| Formula | Space group | System | Theory | Remark | Result |
|---|---|---|---|---|---|
| PdTa | #129 | +3% biaxial strain parallel to (001), zero out-of-plane strain | r2SCAN | - | density of electronic states g(E) within roughly 0.2 eV on either side of the Fermi level 0.529 states/eV per atom; mean carrier speed at the Fermi energy 4.584 10⁵ m/s; strain-induced change in total energy 42.73 meV atom⁻¹; mean biaxial stress (tension positive) 12.93 GPa |
| Mn2Fe9Co | P-6m2 | -3% uniaxial strain along [0001] | MEAM (force field) | - | average volume per atom 12 Å3/atom |
| Al2Zn3Y | #65 | - | PET-OMat-S (machine-learned potential) | - | bulk modulus B0 76 GPa |
| MoTlBr6 | Fm-3m | - | PBEsol | - | total magnetic moment per atom 0.1 μB per atom |
| Sc2GeO5 | #15 | - | r2SCAN | - | lowest optical phonon frequency at Γ (imaginary shown as negative) 98.82 cm-1; one-third of the trace of the high-frequency dielectric tensor 3.671; directionally averaged long-wavelength refractive index 1.916 |
| Cu2Te | Cmcm | - | PET-MAD-S 1.6 (machine-learned potential) | doubtful: it includes the strain energy of another functional's geometry | energy difference ΔE with respect to the C2/m phase 67.31 meV atom⁻¹ |
| SnBeLi2Se4 | #82 | 1 GPa | r2SCAN | - | average volume per atom 22 Å3/atom |
| MnRh2Cu6 | C2/m | - | r2SCAN | - | total magnetic moment per atom 0.5 μB per atom |
| Bi5SbS4Te5 | #156 | biaxially strained by -1% in the (0001) plane | rev-vdW-DF2 | - | average volume per atom 30 Å3/atom |
| Sr2LiPd4Sb3 | P-4m2 | - | r2SCAN | - | average volume per atom 22 Å3/atom |
| CoIrCr4Si2 | #115 | - | PBEsol+SOC | doubtful | total magnetic moment per atom 0.3 μB per atom |
| Rb2SeI6 | #225 | - | PBEsol | - | arithmetic mean of the Voigt and Reuss shear moduli 5.99 GPa; E_Hill 15.66 GPa; c11 18.46 GPa; c12 11.08 GPa; c44 8.29 GPa |
| C6H4F4Br2N2 | #2 | with the lattice vectors of C6H4F4I2N2 | LDA | doubtful | orientationally averaged effective hole mass (harmonic average) 2.825 mₑ |
| Al3Co2Cu | #139 | +6.75% shear deformation between [100] and [001] | r2SCAN | - | mean distance to the closest neighbouring atom 2.390 Å; distance from aluminum to the closest atom in its first coordination shell 2.367 Å; d_max from Al to its first coordination shell 2.976 Å |
| CaLaRu4Ge4 | P4/mmm | - | PET-OMat-S (machine-learned potential) | - | heat of formation -0.6 eV/atom |
| SnIrSe4 | #10 | - | r2SCAN+D3(BJ) | - | crystallographic density Dx 7.826 g/cc; mean distance to the closest neighbouring atom 2.522 Å; cell parameter a 5.271 Å; unit-cell edge length b 3.786 Å; lattice parameter c 6.665 Å; interaxial angle β in the conventional cell 90.75 ° |